DFT results

Crystal  System  Theory  Remark  Result
α-cristobalite SiO2(101) with 4.9 Q³ silanols/nm²  O atom (in C10H11HfO; bonded to H and Hf; accepting an H bond from O, donating an H bond to O) of the adsorbed product of the step O-Hf(C5H5)2Cl* + H2O → O-Hf(C5H5)2(OH)* + HCl (earlier: HfCp2Cl2 binds at O-H and loses Cl as HCl), surface coverage 0.61 nm⁻²  PBEsol ΔSCF on r2SCAN+rVV10 geometries  its lab check passed, but had no case like this; the product may have lower forms  O 1s XPS peak position on a binding-energy scale zeroed at the adsorbate-free surface's vacuum level and calibrated with one measured line 536.92 eV; XPS chemical shift of O 1s from the substrate component -1.02 eV
hydroxyl-terminated α-Al2O3(0001) at a bridging OH coverage of 15.3 nm⁻²  surface O atom (bonded to H and Al, and to Al of the adsorbate; donating 2 H bonds to O; 0.2 Å above the adsorbate-free surface's top heavy atom) beside the adsorbed product of the step O-SiMe3* + AlMe3 → O-AlMe2* + SiMe4 (earlier: SiMe3(NMe2) binds at O-H and loses NMe2 as HNMe2), surface coverage 0.73 nm⁻²  PBEsol ΔSCF on r2SCAN+rVV10 geometries  its lab check passed, but had no case like this; the product may have lower forms  O 1s XPS peak position on a binding-energy scale zeroed at the adsorbate-free surface's vacuum level and calibrated with one measured line 536.12 eV; XPS chemical shift of O 1s from the substrate component 1.78 eV
amorphous Al2O3 sandwiched between W(110) electrodes with 6.2 additional O atoms/nm²  O atom (bonded to 1 Al at 1.81 Å and 3 W at 2.03 to 2.15 Å; 3.0 Å from the defect's centre; 1.1 Å outside the electrode's outer plane) at Cl on O's site (1.8 Å into the amorphous Al2O3 from the electrode's outer plane) in a stack  r2SCAN ΔSCF  atoms' shifts narrowly missed their lab check; one small model of the interface; the stack has a lower, rebuilt form; includes a wider rearrangement of the stack; atoms move off their sites; the oxide's binding energies are probably too high  EB(O 1s) relative to EF, calibrated to one measured peak 531.55 eV
bare NiAl (110) substrate  O atom (bonded to H and C) of intact adsorbed acetic acid, surface coverage 1.08 nm⁻²  PBEsol ΔSCF on r2SCAN+rVV10 geometries  its lab check passed, but had no case like this; at best metastable, as a reacted form is lower  EB(O 1s) (EF = 0, calibrated to one experimental line) 533.60 eV
pristine (110) facet of rutile-type TiO2  surface O atom (bonded to 3 Ti, and to Hf of the adsorbate; 1.1 Å below the adsorbate-free surface's top heavy atom) beside the adsorbed product of the step Hf(NMe2)4 → Hf(NMe2)3* + NMe2*, surface coverage 0.87 nm⁻²  r2SCAN ΔSCF on r2SCAN+rVV10 geometries  its lab check passed, but had no case like this; the product may have lower forms  O 1s XPS peak position on a binding-energy scale zeroed at the adsorbate-free surface's vacuum level and calibrated with one measured line 536.29 eV; XPS chemical shift of O 1s from the substrate component 0.23 eV; O 1s XPS shift due to initial-state effects, measured from the substrate's own peak 0.07 eV; O 1s final-state shift vs. the substrate line 0.16 eV
bare amorphous InGaZnO4  surface O atom (bonded to Ga, Zn and In, and to Ti of the adsorbate; 1.7 Å below the adsorbate-free surface's top heavy atom) beside intact adsorbed TiCl4, coverage 0.86 per nm²  r2SCAN ΔSCF on r2SCAN+rVV10 geometries  its lab check passed, but had no case like this; one small patch, and a learned potential made the glass  O 1s XPS peak position on a binding-energy scale zeroed at the adsorbate-free surface's vacuum level and calibrated with one measured line 536.42 eV; XPS chemical shift of O 1s from the substrate component 0.39 eV; O 1s XPS shift due to initial-state effects, measured from the substrate's own peak 0.59 eV; O 1s final-state shift vs. the substrate line -0.20 eV
non-crystalline HfO2 carrying 6.7 OH per nm² of surface  surface O atom (bonded to Hf, and to Zr of the adsorbate; accepting an H bond from O; 1.3 Å below the adsorbate-free surface's top heavy atom) beside intact adsorbed ZrCl4, surface coverage 0.84 nm⁻²  HSE06 ΔSCF on r2SCAN+rVV10 geometries  its lab check passed, but had no case like this; one small patch, and a learned potential made the glass; a bond of the surface opens  O 1s XPS peak position on a binding-energy scale zeroed at the adsorbate-free surface's vacuum level and calibrated with one measured line 534.68 eV; XPS chemical shift of O 1s from the substrate component 0.33 eV
(OH + H)/Si(100)-(2×1) (one pair per dimer, all OH on one side of the row)  surface O atom (bonded to H and Si, and to Hf of the adsorbate; 0.1 Å below the adsorbate-free surface's top heavy atom) beside intact adsorbed Hf(OMe)4, surface coverage 0.85 nm⁻²  r2SCAN ΔSCF on r2SCAN+rVV10 geometries  its lab check passed, but had no case like this  O 1s XPS peak position on a binding-energy scale zeroed at the adsorbate-free surface's vacuum level and calibrated with one measured line 537.40 eV
TiN(001)/HfO2(010)/TiN(001) heterostructure with HfO2 in the monoclinic phase  O atom (bonded to 3 Hf at 2.04 to 2.16 Å; 3.1 Å from the defect's centre; 4.4 Å into the monoclinic HfO2(010) from the electrode's outer plane) at N on O's site (2.1 Å into the monoclinic HfO2(010) from the electrode's outer plane) in a stack  LAK ΔSCF on r2SCAN geometries  atoms' shifts narrowly missed their lab check; one small model of the interface; the stack has a lower, rebuilt form; includes a wider rearrangement of the stack; atoms move off their sites; the oxide's binding energies are probably too high  EB(O 1s) relative to EF, calibrated to one measured peak 532.18 eV
bare MgO(100)  O atom (bonded to H and C, and to Mg of the surface; donating an H bond to O) of intact adsorbed EtOH, coverage 0.71 per nm²  HSE06 ΔSCF on r2SCAN+rVV10 geometries  -  O 1s XPS peak position on a binding-energy scale zeroed at the adsorbate-free surface's vacuum level and calibrated with one measured line 537.30 eV; XPS chemical shift of O 1s from the substrate component 3.60 eV
pristine (0001) facet of hexagonal-phase La2O3  O atom (in C2H3O2; bonded to C, and to 2 La of the surface; one of 2 alike) of reacted acetic acid (split into C2H3O2 (on La) and H (on O)), surface coverage 0.83 nm⁻²  r2SCAN ΔSCF on r2SCAN+rVV10 geometries  its lab check passed, but had no case like this; other products may be lower; a little less sure, as it converged slowly  O 1s XPS peak position on a binding-energy scale zeroed at the adsorbate-free surface's vacuum level and calibrated with one measured line 536.31 eV
ZrO2(-111) (monoclinic, hydroxylated, bridging OH at 4.5 nm⁻²)  O atom (in C2F3O2; bonded to C, and to Zr of the surface) of reacted CF3COOH (split into C2F3O2 (on Zr) and H (on O)), surface coverage 0.75 nm⁻²  r2SCAN ΔSCF on r2SCAN+rVV10 geometries  its lab check passed, but had no case like this; other products may be lower  O 1s XPS peak position on a binding-energy scale zeroed at the adsorbate-free surface's vacuum level and calibrated with one measured line 537.08 eV; XPS chemical shift of O 1s from the substrate component 2.42 eV; O 1s XPS shift due to initial-state effects, measured from the substrate's own peak 1.19 eV; O 1s final-state shift vs. the substrate line 1.23 eV
clean W(110) surface  O atom (in CO; bonded to C, and to W of the surface) of the adsorbed product of the step Ru(dmbd)(CO)3 → Ru(dmbd)(CO)2* + CO* (dmbd = 2,3-dimethylbutadiene), surface coverage 0.88 nm⁻²  RPBE ΔSCF on r2SCAN+rVV10 geometries  its lab check passed, but had no case like this; the product may have lower forms  EB(O 1s) (EF = 0, calibrated to one experimental line) 531.09 eV
bare (010) face of beta-Ga2O3  O atom (in C5H7O2; bonded to C, and to Ga of the surface; one of 2 alike) of reacted acetylacetone (enol) (split into C5H7O2 (on Ga) and H (on O)), surface coverage 0.73 nm⁻²  PBEsol ΔSCF on r2SCAN+rVV10 geometries  its lab check passed, but had no case like this; the surface is metastable, as it has a lower form; other products may be lower  O 1s XPS peak position on a binding-energy scale zeroed at the adsorbate-free surface's vacuum level and calibrated with one measured line 538.33 eV; XPS chemical shift of O 1s from the substrate component 1.90 eV
hydroxylated wurtzite ZnO(0001) (5.6 bridging OH/nm²)  -  PBEsol ΔSCF on r2SCAN+rVV10 geometries  the slab has an unscreened polarization field  O 1s core-level binding energy of an interior atom about 5 Å below the surface (relative to vacuum, calibrated against one experimental peak) 533.52 eV
amorphous HfO2 and amorphous SiO2 between TiN(001) electrodes with 1.7 more O per nm²  added O atom (bonded to 4 Ti at 1.89 to 1.91 Å; 3.2 Å into the electrode from the electrode's outer plane against the amorphous HfO2) at interstitial O (3.2 Å into the electrode from the electrode's outer plane against the amorphous HfO2) in a stack  PBEsol ΔSCF on r2SCAN geometries  atoms' shifts narrowly missed their lab check; one small model of the interface  EB(O 1s) relative to EF, calibrated to one measured peak 530.80 eV
Ru(0001)/a-Al2O3/Ru(0001)  O atom (bonded to 3 Al at 1.76 to 1.89 Å; 3.7 Å into the amorphous Al2O3 from the electrode's outer plane) in a stack  PBEsol ΔSCF on r2SCAN geometries  atoms' shifts narrowly missed their lab check; one small model of the interface; the stack has a lower, rebuilt form; the oxide's binding energies are probably too high  EB(O 1s) relative to EF, calibrated to one measured peak 531.75 eV
bare Cu(111)  O atom (bonded to C, and to Cu of the surface) of intact adsorbed CF3COOH, coverage 1.14 per nm²  r2SCAN ΔSCF on r2SCAN+rVV10 geometries  its lab check passed, but had no case like this  EB(O 1s) (EF = 0, calibrated to one experimental line) 532.31 eV
clean Ru(0001) surface  O atom (in Cl2MoO; bonded to Mo, and to Ru of the surface) of the adsorbed product of the step MoO2Cl2 → MoOCl2* + O*, surface coverage 0.99 nm⁻²  RPBE ΔSCF on r2SCAN+rVV10 geometries  its lab check passed, but had no case like this; the product may have lower forms  EB(O 1s) (EF = 0, calibrated to one experimental line) 530.21 eV
bare RuAl (110) substrate  O atom (in CO; bonded to C) of reacted tricarbonyl(2,3-dimethylbutadiene)ruthenium (split into C8H10O2Ru (on Al and Ru) and CO (on Ru)), surface coverage 1.00 nm⁻²  PBEsol ΔSCF on r2SCAN+rVV10 geometries  its lab check passed, but had no case like this; other products may be lower  EB(O 1s) (EF = 0, calibrated to one experimental line) 530.82 eV
bare NiSi(010), in the setting Pnma, whose b is the shortest axis  O atom (bonded to 2 H, and to Si of the surface) of intact adsorbed H2O, coverage 0.89 per nm²  PBEsol ΔSCF on r2SCAN+rVV10 geometries  its lab check passed, but had no case like this; the thin slab distorts; the surface is metastable, as it has a lower form  EB(O 1s) (EF = 0, calibrated to one experimental line) 534.18 eV
β-Si3N4(0001) (6.0 NH2/nm², 6.0 NH/nm²)  O atom (bonded to C and Hf; accepting an H bond from N; one of 4 alike) of intact adsorbed Hf(OMe)4, surface coverage 0.67 nm⁻²  HSE06 ΔSCF on r2SCAN+rVV10 geometries  its lab check passed, but had no case like this  O 1s XPS peak position on a binding-energy scale zeroed at the adsorbate-free surface's vacuum level and calibrated with one measured line 535.20 eV